{"compound": "Au5Sb", "space_group": "#155", "method": "vdW-DF2", "average DOS within approximately ±0.2 eV of the Fermi level [states/eV per atom]": 0.365, "G_Hill [GPa]": 12.56, "modulus of elasticity (Hill average) [GPa]": 35.99, "C11 [GPa]": 97.82, "C12 [GPa]": 81.17, "C13 [GPa]": 83.32}